Task: estimate the r2SCAN meta-GGA result for AgTlS2 in I-4m2.
Answer: density of states within about 0.2 eV of the Fermi level 0.748 states/eV per atom and mean Fermi velocity 4.051 10⁵ m/s